Calculated properties

With binary-encounter-Bethe (BEB) theory on G0W0 levels//ωB97X-D3(BJ), we obtain for gaseous GaMe3(NH3) (name: amminetrimethylgallium) (remark: not checked against measurements) a total electron-impact ionization cross section at 10 eV of 0.292 Å², a total electron-impact ionization cross section at 12 eV of 0.971 Å², a total electron-impact ionization cross section at 15 eV of 2.91 Å², a total electron-impact ionization cross section at 20 eV of 6.69 Å², a total electron-impact ionization cross section at 30 eV of 12.0 Å² and a total electron-impact ionization cross section at 50 eV of 16.2 Å².
With PBEsol on r²SCAN geometries, we obtain for an Sb atom occupying an Zr site in amorphous Cu50Zr50 (mean over sites) (remark: not checked against measurements; a learned potential made the glass; only 1 site gave a value; sites were chosen for an easy hop of the host's atom) a vacancy binding energy, Eb, with a neighbouring Zr vacancy (positive if attractive) of 0.03 eV and an Em (hop into adjacent Zr vacancy) of 0.49 eV.
With RPBE//rev-vdW-DF2, we obtain for the elementary step RuF5* → RuF4* + F* on Zn-covered Ru(0001) with 15.7 preadsorbed Zn atoms per nm² (1.02 nm² cell) (remark: an adsorbed state may be short-lived; it may split as it lands) an Ea from the adsorbed reactant of 0.37 eV.
Calculations on interstitial Si near the interface of SiO2 on Si(001) (model 3) (2.3 Å into the amorphous SiO2 from interface 1, bonded to 2 O + 2 Si at charge +2, bonded to 3 Si at charge -2, Fermi level at the VBM of Si, against Si) with r2SCAN meta-GGA (remark: one site in one model; includes a wider rearrangement of the stack; the defect moves or rebonds away from this site; not converged with the cell's size; not checked against measurements) yield a defect formation energy E_f for q = 0 of 0.35 eV.
With PW6B95-D3(BJ)//ωB97X-D3(BJ), we obtain for the gas-phase oxidative addition IrCp + CH4 → IrH(CH3)Cp (remark: the same calculation in ωB97M-V missed its lab check on activation energies; DFT didn't confirm the whole path; strong spin-orbit coupling is left out) an enthalpy change from the isolated reactants to the transition state of step 2 of 2 on the S = 1 surface at 298 K of -62.3 kJ mol⁻¹.
With PW6B95-D3(BJ)//ωB97X-D3(BJ), we obtain for the protolytic elimination of CH4 from SiCl(CH3)3 + HBr to form SiBrCl(CH3)2 in the gas phase (remark: the same calculation in ωB97M-V missed its lab check on activation energies) a 298 K activation enthalpy for the singlet channel measured from the separated-reactant asymptote of 135.5 kJ mol⁻¹.
With B3LYP-D4/C-PCM with 12 explicit outer waters, we obtain for [Ca(C3H3O4)(H2O)6]+ (solvent: water) (dodecahedral, singlet, ligand bound by 2 carboxyl O, protonated at carboxyl O; ligand, in any protonation state: malonate) a dav(Ca–O_carboxyl) of 2.540 angstrom, a mean Ca–O(H2O) bond length of 2.492 angstrom, a number of hydrogen bonds donated to outer-sphere water molecules of 11 and a count of accepted hydrogen bonds from outer-sphere water of 6.
With r²SCAN on HSE06 geometries, we obtain for a vanadium substitutional on Si in beta-Si3N4 (charge -1, spin 1, about Cs symmetry, nucleus: Si with 4 N at 1.68 to 1.75 Å, 2.95 Å from the atom with the most spin) (remark: the isotropic part lacks core polarization) an A_iso(²⁹Si) of -14.2 MHz and a ²⁹Si anisotropic HFCC A_aniso (A∥ = A_iso + 2A_aniso) of -0.76 MHz.
Calculations on Cl on O's site in amorphous In-Ga-Zn oxide (In:Ga:Zn = 1:4:1) with HSE06 hybrid DFT (remark: a learned potential made the glass; not checked against measurements; some of its traps are shallow in r2SCAN, and may ionise in a larger cell) yield a site-to-site variation (standard deviation) of the +1/-1 defect level of 0.29 eV.
With r2SCAN meta-GGA, we obtain for an In atom (bonded to 5 O; 3.86 Å from the defect) at an O vacancy with one H 2.6 Å away (charge -1; as H on metal; the missing O was bonded to 2 In and 1 Zn; the metals nearest to the vacant site are Zn at 1.7 Å, In at 1.7 Å, In at 1.9 Å, In at 3.2 Å and Zn at 3.7 Å) in a-In-Zn-O (cation ratio In:Zn = 1:2) (remark: not checked against measurements; a learned potential made the glass; metals trap two of the electrons, and in HSE06 such forms are almost never as stable as charge +1; without the cell's charged background, about 0.2 eV higher per unit of positive charge; with the core hole its sign may differ) an In 1s BE shift (initial state only) vs. mean In BE of the defect-free film of 0.17 eV and an initial-state ΔBE(In 1s) vs. the same atom without the defect of -0.04 eV.
With DD-r²SCAN, we obtain for the C-H pair (C(O)–H(i)) in bixbyite In2O3 (net spin 1 μB at charge +2 and 0 μB at charge +1) (remark: it has rearranged away from the named sites; one charge is never the lowest (negative U); a lower electronic state was found; such barriers missed their lab check, and real ones can be far lower) a classical activation energy for electron capture at charge +2, from the CC diagram of 0.02 eV and a Marcus barrier height for electron trapping at the defect with charge +2 of 0.01 eV.
With HSE06 hybrid DFT, we obtain for an O vacancy with added 2 H near the interface of amorphous Al2O3 on ZnO(11-20) (0.5 Å into the ZnO from interface 1) (remark: one site in one model) a M_tot (spin) for charge state +2 of 0.00 μ_B.
Calculations on Cl diffusion along the Σ5 (001) twist grain boundary in fcc Cu with DFT (PBEsol) (remark: the same calculation in r2SCAN missed its lab check) yield a segregation energy relative to the most stable site in bulk Cu (negative = favourable) of -0.80 eV.
Calculations on N on Si's site with added H near the interface of SiO2 on Si0.75Ge0.25(001) strained to Si (2.4 Å into the Si0.75Ge0.25 from interface 1) with HISS (remark: one site in one model; includes a wider rearrangement of the stack; the same calculation in HSE06 missed its lab check) yield a (+1/0) charge transition level above the VBM of Si0.75Ge0.25 of 0.07 eV and a (0/-1) charge transition level above the VBM of Si0.75Ge0.25 of 0.89 eV.
Calculations on an In atom (bonded to 5 O; 3.68 Å from the defect) at an O vacancy holding one H (charge -1; as H on metal; the missing O was bonded to 1 Ga and 2 Zn; nearest metals Ga at 1.6 Å, Zn at 1.7 Å, Zn at 2.3 Å, Zn at 3.1 Å and Zn at 3.2 Å) in amorphous indium gallium zinc oxide with an atomic ratio of In:Ga:Zn = 1:1:4 with r2SCAN meta-GGA (remark: not checked against measurements; a learned potential made the glass; metals trap two of the electrons, and in HSE06 such forms are almost never as stable as charge +1; without the cell's charged background, about 0.2 eV higher per unit of positive charge; with the core hole its sign may differ) yield an In 1s BE shift (initial state only) vs. mean In BE of the defect-free film of 0.10 eV and an initial-state ΔBE(In 1s) vs. the same atom without the defect of 0.01 eV.
With transition-state theory with Eckart tunneling on ωB97M-V//ωB97X-D3(BJ), we obtain for the gas-phase ligand exchange via proton transfer MoBr4 + HN(CH3)2 → Mo(N(CH3)2)Br3 + HBr (remark: this method missed its lab check on rates) a log10 of the fraction of collisions leading to reaction at 100 °C (high-pressure limit) of -8.8, a log10 of the fraction of collisions leading to reaction at 200 °C (high-pressure limit) of -7.9, a log10 of the fraction of collisions leading to reaction at 300 °C (high-pressure limit) of -7.3 and a log10 of the fraction of collisions leading to reaction at 400 °C (high-pressure limit) of -6.9.
Calculations on an O atom (bonded to 3 In and 1 Ga; 2.80 Å from the defect) at an O vacancy holding one H (charge +1; as H on metal; the missing O was bonded to 2 In and 2 Ga; nearest metals Ga at 1.8 Å, Ga at 2.1 Å, In at 2.5 Å, In at 2.6 Å and In at 3.6 Å) in amorphous indium gallium zinc oxide with an atomic ratio of In:Ga:Zn = 3:2:1 with LAK on r²SCAN geometries (remark: such values missed their lab check; a learned potential made the glass; the sign means little, as η is near 1) yield a C_Q(¹⁷O) of 1.56 MHz.
With G0W0@ωB97X-D3(BJ)//ωB97X-D3(BJ), we obtain for gaseous SiPh(OMe) (name: methoxo(phenyl)silicon) (remark: not checked against measurements) a binding energy of occupied level 15, counted from the highest, with levels of like energy grouped of 22.6 eV, a binding energy of occupied level 16, counted from the highest, with levels of like energy grouped of 23.4 eV, a binding energy of occupied level 17, counted from the highest, with levels of like energy grouped of 26.2 eV and a binding energy of occupied level 18, counted from the highest, with levels of like energy grouped of 31.2 eV.
With ωB97X-D3(BJ), we obtain for the protolytic elimination of CH3CHCH2 from Pt(CH2CHCH2)2 + CH3CH2OH to form Pt(CH2CHCH2)(CH3CH2O) in the gas phase a r_Pt–O (new bond in product 1) of 1.91 angstrom, a Mayer bond order of the new Pt-O bond in the first product of 0.88, a Hirshfeld charge of Pt in the first product of 0.30 e, a H-C distance (new bond, second product) of 1.10 angstrom and a H-C Mayer BO (bond formed, product 2) of 0.96.
With HISS, we obtain for C on O's site next to interstitial H in HfZrO4 (space group Pc) (on the O site with 2 Hf + 1 Zr neighbours at a mean 2.11 Å, net spin 1 μB at charge 0 and 0 μB at charge -1, in a metastable form at charge -1) (remark: one charge is never the lowest (negative U); the host also self-traps holes; from an extrapolated curve; such barriers missed their lab check, and real ones can be far lower) a ΔEb for hole capture, q = -1 (classical, from potential energy curves along the configuration coordinate) of 1.46 eV.
With HSE06 on r²SCAN geometries, we obtain for a Ga atom (bonded to 4 O at 1.82 to 1.87 Å) (the higher in coupling of 2 such) in amorphous indium gallium zinc oxide with an atomic ratio of In:Ga:Zn = 2:3:1 (defect-free, quenched sample 5) (remark: such values missed their lab check; a learned potential made the glass) a ⁷¹Ga quadrupolar coupling constant C_Q of 7.5 MHz.
With HSE06 (partly with r²SCAN force constants) + T-matrix and Boltzmann transport, we obtain for a Cl substitutional on P (Cl(P)) in zincblende InP (space group #216) (neutral, Cl relaxed off the site, like an interstitial beside a vacancy, 1e20 defects/cm³) (remark: the same calculation in r2SCAN missed its lab check; rough, as an atom is too loosely held to be harmonic) an average inverse relaxation time for phonon-defect scattering at 0.5 THz (mass term only) of 6.8e-05 ns⁻¹, an average inverse relaxation time for phonon-defect scattering at 1 THz (mass term only) of 0.0014 ns⁻¹, an average inverse relaxation time for phonon-defect scattering at 1.5 THz (mass term only) of 0.011 ns⁻¹, an average inverse relaxation time for phonon-defect scattering at 2 THz (mass term only) of 0.061 ns⁻¹ and an average inverse relaxation time for phonon-defect scattering at 3 THz (mass term only) of 0.040 ns⁻¹.
Calculations on the reaction Si-O + H2S → Si-SH + H-O of one molecule with one Si-O bond in OSG (SiCOH) with one methyl group per three Si atoms (modeled as Si30C10O55H30) (at one 1.62 Å bond picked as typical, with the attacked Si bonded to 4 O, and the leaving O to 2 Si at an angle of 136° to the bond) with r²SCAN+rVV10 (remark: the glass is a bond-switching model) yield a ΔZPE of the pre-reaction complex (vs. free molecule + bare glass) of 0.06 eV and a ZPVE contribution to the reaction energy ΔEr (w.r.t. the gas-phase reactant and guest-free glass) of 0.15 eV.
Calculations on a single Ru adatom on the Ta_0.75Mg_0.25 top layer of Ta(110) with DFT (PBEsol) (remark: not checked against measurements; the search for paths was incomplete; the adatom is metastable, as it's lower once it enters or rearranges the surface; a saddle lies slightly off the traced path; the added element's arrangement is assumed) yield a hopping diffusion barrier E_hop along the next-easiest direction after the easiest of 1.883 eV and an exchange-mechanism migration barrier of the adatom at the surface of 0.982 eV.
Calculations on a Si dangling bond (backed by three N) with added H near the interface of Si3N4 on the polar faces of GaN (1.0 Å into the amorphous Si3N4 from interface 2, the N face, (000-1), of GaN against Si3N4) with r2SCAN meta-GGA (remark: one site in one model; a lower structure may be missing; a form with H as a separate proton is probably lower; not checked against measurements) yield a defect passivation energy with a reservoir of H2 molecules and a mid-gap Fermi level in GaN (negative for an exothermic reaction) of -0.45 eV.
Calculations on the etch step COF2(g) → COF (on 1 Hf and 1 O) + F (on 2 Hf), with the surface's O-Hf formed, and Hf-O and O-Hf parted (COF2 breaking its C-F bond) on bare a-HfO2 slab (1.19 nm² cell) with ωB97M-V//r²SCAN+rVV10 (remark: not checked against measurements; one patch of a glass that a learned potential made) yield an adsorption energy E_ads prior to reaction, with negative values for exothermic adsorption of -1.18 eV and a reaction energy from the separated reactants to the product of -2.95 eV.
Calculations on TaAl3 (space group #139) (D022 structure, in biaxial tension in (110), equal strains in the plane, free along its normal) with r2SCAN meta-GGA yield an interatomic distance of the most elongated Ta-Al neighbor pair at 10% applied biaxial strain of 2.981 angstrom and an interatomic distance of the most elongated Ta-Al neighbor pair at 12% applied biaxial strain of 3.036 angstrom.
With transition-state theory on PBEsol with r²SCAN+rVV10's prefactor, we obtain for a single Fe adatom at a type-A step edge (square microfacet) of Ir(111) (remark: the same calculation in r2SCAN+rVV10 missed its lab check on barriers) a hopping rate per path for step descent at 25 °C of 27000 s⁻¹, a hopping rate per path for step descent at 100 °C of 1.1e+06 s⁻¹, a hopping rate per path for step descent at 250 °C of 7.7e+07 s⁻¹ and a hopping rate per path for step descent at 400 °C of 8e+08 s⁻¹.
Calculations on a regular Si-O bond near the interface of amorphous SiO2 on β-Ga2O3(-201) (1.7 Å into the amorphous SiO2 from interface 1, total charge 0, reaction: Si-O + H2 → Si-H + H-O) with r2SCAN meta-GGA (remark: one path at one site in one model; the bonds that change differ from those named; an end point may not be fully relaxed; the reactants have a lower arrangement; not checked against measurements) yield a ΔE = E_final − E_initial of -0.39 eV.
With optB88-vdW on rev-vdW-DF2 geometries, we obtain for an ordered monolayer of the carboxylic acid C7H6O2 (R-COOH → RCOO* + H*, R = phenyl, H* on a surface anion) on clean rutile SnO2(110) slab (2.33 molecules per nm², 1 per cell) (remark: this kind of calculation missed its lab check; sensitive to the slab's thickness; such changes were mostly too negative) a work function change upon coating (vacuum level shift, no band bending) of -2.48 eV.
Calculations on Zn substituting for Al at the Σ5 (310)[001] symmetric tilt grain boundary in θ-CuAl2 (1.1 solute atoms per nm²) with r2SCAN meta-GGA (remark: may include another fault beside the boundary) yield a smallest distance between an zinc atom and any copper atom of 2.37 angstrom, a smallest distance between an zinc atom and any aluminum atom of 2.63 angstrom, a Bader partial charge on the Zn solute of -0.31 e and an increase in normal expansion over the pure, solute-free grain boundary of 0.00 angstrom.
With HSE06 on r²SCAN geometries, we obtain for the 99 O atoms in amorphous indium gallium zinc oxide with an atomic ratio of In:Ga:Zn = 1:2:1 (defect-free, quenched sample 5) (remark: such values missed their lab check; a learned potential made the glass) an all-site mean magnitude of C_Q (e²qQ/h) for ¹⁷O of 4.28 MHz, an average absolute nuclear quadrupole coupling constant (C_Q) of ¹⁷O for the 65 sites with 3-fold metal coordination of 5.09 MHz and an average absolute nuclear quadrupole coupling constant (C_Q) of ¹⁷O for the 33 sites with 4-fold metal coordination of 2.64 MHz.